Simulation summary

Q: What does GGA-PBEsol give for a 2D sheet of diantimony trisulfide (both in-plane lattice constants changed by -1.5%)?
A: The electron effective mass is 0.20 mₑ.

Task: estimate the PBEsol+U result for BaCaTi2O6 in Fm-3m.
Answer: electron effective mass 0.68 mₑ

Q: What does LAK give for HfLaNO2 in I2_12_12_1?
A: The electron effective mass is 0.68 mₑ.

Task: estimate the optB88-vdW result for hafnium titanium sulfide (HfTiS4) in P-3m1 (uniaxially strained by +1.2% along [0001]).
Answer: electron effective mass 0.78 mₑ

Q: What does GGA-PBEsol give for magnesium zinc oxide (Mg6ZnO7) in R-3m (uniaxially strained by +1% along [11-20])?
A: The electron effective mass is 0.41 mₑ.

Experimentally, unstrained WO3 (P21/c) has an electron mass of 0.9 m_e (298 K, approximate value).
Q: What does vdW-DF-cx give for tungstia in Pm-3m (uniaxially strained by -4.5% along [001]) (remark: doubtful)?
A: The electron effective mass is 0.22 mₑ.

Q: What does GGA-PBEsol give for lanthanum aluminum oxide (LaAl3O6) in P3m1?
A: The electron effective mass is 1.52 mₑ.

Task: estimate the GGA-PBEsol result for indium orthotantalate in Cmmm.
Answer: electron effective mass 0.63 mₑ

Task: estimate the GGA-PBEsol result for cadmium metastannate in R32.
Answer: electron effective mass 0.15 mₑ

Task: estimate the PBE+D3(BJ) result for W4Se7Te in P3m1 (-4.5% biaxial strain in the (0001) plane, other dimensions held).
Answer: electron effective mass 0.34 mₑ

Task: estimate the r²SCAN result for bismuth lead tantalum oxide (BiPb2TaO6) in Pmm2.
Answer: electron effective mass 0.57 mₑ

Q: What does GGA-PBE give for ZrSi3O8 in Fmm2 (uniaxially strained by -1% along [001])?
A: The electron effective mass is 0.71 mₑ.

In the lab, SiC (α, wurtzite, P63mc) at ambient pressure shows an electron mass of 0.6 m_e.
Q: What does GGA-PBE give for 14H-carborundum (pressurized to 7.5 GPa)?
A: The electron effective mass is 0.47 mₑ.

Task: estimate the rSCAN result for SnSi2O6 in C222 (on the lattice of GeSi2O6).
Answer: electron effective mass 0.61 mₑ

Task: estimate the r²SCAN+rVV10 result for SnZrSrPbO6 in F-43m (remark: doubtful).
Answer: electron effective mass 0.39 mₑ

Task: estimate the GGA-PBE result for CuNaH2O2 in C2.
Answer: electron effective mass 1.07 mₑ

Task: estimate the GGA-PBE result for cesium lithium tantalum oxide (CsLiTa2O6) in Fm-3m.
Answer: electron effective mass 0.40 mₑ

Q: What does GGA-PBEsol give for yttrium orthoniobate in P-4m2 (pressurized to 20 GPa) (remark: doubtful)?
A: The electron effective mass is 0.55 mₑ.

Task: estimate the optB88-vdW result for Li2PNbS6 in R3.
Answer: electron effective mass 1.30 mₑ

Q: What does GGA-PBEsol give for TlAsI4 in Cmmm (remark: doubtful: the gap is so narrow that the bands may be inverted)?
A: The electron effective mass is 0.23 mₑ.

Task: estimate the vdW-DF2 result for indium chloride (In5Cl9) in R-3c (pressurized to 3 GPa).
Answer: electron effective mass 0.59 mₑ

Task: estimate the DFT-LDA result for indium aluminum oxide (InAlO3) in Cm.
Answer: electron effective mass 0.27 mₑ

Q: What does GGA-PBEsol give for Zn6S2Se3Te in P3m1 (remark: doubtful: the gap is so narrow that the bands may be inverted)?
A: The electron effective mass is 0.11 mₑ.

Q: What does GGA-PBEsol give for Pb3In2O5F2 in I4/mmm?
A: The electron effective mass is 0.48 mₑ.